Simulation summary

Task: estimate the HSE06+MBD-FI (on r2SCAN+rVV10's structures) result for F6O11P4Zr2 (space group P21/m) (scheme: MBD-FI, parts: chains).
Answer: binding energy of chains in HSE06+MBD-FI 194 meV/Å